Computed values

At the LC-ωPBE-D3(BJ)/SMD//B3LYP-D4 with no outer waters level, the aqueous conversion of [Ce(NH3)(H2O)8]³⁺ (tricapped trigonal prismatic, doublet) to [Ce(NH3)(H2O)7]³⁺ (square antiprismatic, doublet) (balanced by liquid water) (remark: not checked against measurements) shows a standard Gibbs energy difference (products − reactants) at 25 °C of -9.8 kJ/mol. At the LC-ωPBE-D3(BJ)/SMD//B3LYP-D4 with no outer waters level, the aqueous conversion of [Mg(C2H4NO2)(H2O)4]⁺ (octahedral, singlet, ligand bound by 1 amine N and 1 carboxyl O) to [Mg(C2H4NO2)(H2O)3]⁺ (trigonal bipyramidal, singlet, ligand bound by 1 amine N and 1 carboxyl O) (balanced by liquid water; ligand, in any protonation state: glycinate) (remark: not checked against measurements) shows a standard Gibbs energy difference (products − reactants) at 25 °C of 10.6 kJ/mol. According to ωB97M-V/SMD//B3LYP-D4 with 12 explicit outer waters and a learned potential's vibrations, the aqueous conversion of [Zr(C3H3O4)(OH)(H2O)5]²⁺ (dodecahedral, singlet, ligand bound by 2 carboxyl O, protonated at carboxyl O) to [Zr(C3H3O4)(OH)(H2O)4]²⁺ (pentagonal bipyramidal, singlet, ligand bound by 2 carboxyl O, protonated at carboxyl O) (balanced by liquid water; ligand, in any protonation state: malonate) (remark: not checked against measurements; unsure by about 10 kJ/mol) has a standard Gibbs energy difference (products − reactants) at 25 °C of 1.0 kJ/mol. According to LC-ωPBE-D3(BJ)/SMD//B3LYP-D4 with no outer waters, the aqueous conversion of [Hf(C3H2O4)(OH)3(H2O)]⁻ (distorted octahedral, singlet, ligand bound by 2 carboxyl O) to [Hf(C3H2O4)(OH)3(H2O)2]⁻ (octahedral, singlet, ligand bound by 1 carboxyl O) (balanced by liquid water; ligand, in any protonation state: malonate) (remark: not checked against measurements) has a standard Gibbs energy difference (products − reactants) at 25 °C of 22.9 kJ/mol. At the r2SCAN-D4/SMD//B3LYP-D4 with no outer waters level, the aqueous conversion of [Cu(HS)(H2O)4]⁺ (square pyramidal, doublet) to [Cu(HS)(H2O)3]⁺ (square planar, doublet) (balanced by liquid water; ligand, in any protonation state: sulfide) (remark: not checked against measurements) shows a standard Gibbs energy difference (products − reactants) at 25 °C of 10.5 kJ/mol. At the ωB97M-V/SMD//B3LYP-D4 with no outer waters level, the aqueous conversion of [Hf(HO2)(O2)(OH)3(H2O)]²⁻ (distorted pentagonal bipyramidal, singlet, ligand bound by 3 O, protonated at O) to [Hf(HO2)(O2)(OH)3]²⁻ (trigonal prismatic, singlet, ligand bound by 3 O, protonated at O) (balanced by liquid water; ligand, in any protonation state: peroxide) (remark: not checked against measurements) shows a standard Gibbs energy difference (products − reactants) at 25 °C of -3.5 kJ/mol. At the r2SCAN-D4/SMD//B3LYP-D4 with no outer waters level, the aqueous conversion of [CeBr(H2O)8]²⁺ (tricapped trigonal prismatic, doublet) to [CeBr(H2O)6]²⁺ (pentagonal bipyramidal, doublet) (balanced by liquid water) (remark: not checked against measurements; Ce's f orbital was held fixed, which can move it by several kJ/mol) shows a standard Gibbs energy difference (products − reactants) at 25 °C of 21.0 kJ/mol. According to r2SCAN-D4/SMD//B3LYP-D4 with no outer waters, the aqueous conversion of [Pb(NH2OH)(H2O)5]²⁺ (distorted pentagonal pyramidal, singlet, ligand bound by 1 O on N, protonated at amine N) to [Pb(NH2OH)(H2O)5]²⁺ (pentagonal pyramidal, singlet, ligand bound by 1 amine N, protonated at O on N) (ligand, in any protonation state: hydroxylamine) (remark: not checked against measurements) has a standard Gibbs energy difference (products − reactants) at 25 °C of 8.2 kJ/mol.